Computed values

When Pd_Cu (10-fold site) in Al5Cu3Ir2 (#12) (1 of 12 replaced) is calculated with DFT (LDA) (remark: doubtful: it includes the strain energy of another functional's geometry), the substitution energy E_sub is -0.9 eV.